First-principles data

## Fr4AgBr3 (Cmmm)
PBEsol results
orientationally averaged effective hole mass (harmonic average): 1.293 m0
shear modulus (VRH average): 4.76 GPa
VRH Young's modulus: 12.42 GPa
median ħω of optical transitions: 6.623 eV
Poisson's ratio from the Hill-averaged bulk and shear moduli: 0.306

## monoclinic HgS₄Sn₂Zn (Cm, no. 8)
PBEsol results
orientationally averaged effective hole mass (harmonic average): 0.589 m0

## Mg4CdZnS6 (P2/m), at 8 GPa
optB88-vdW results
orientationally averaged effective hole mass (harmonic average): 0.755 m0

## monoclinic Al₂GaInO₆ (Cm, no. 8)
r2SCAN results
orientationally averaged effective hole mass (harmonic average): 1.102 m0